Calculated properties

Calculations on S at the asymmetric 31° grain boundary (-5 -3 4)/(-3 2 1) in θ-CuAl2 (lowest-energy solute arrangement identified, 3.63 per nm²) with RPBE (remark: not checked against measurements; the solute changed the boundary's structure; a lower structure may exist) yield a total segregation energy divided by the number of solute atoms (from the most stable site in bulk CuAl$_{2}$, negative if bound) of -1.02 eV.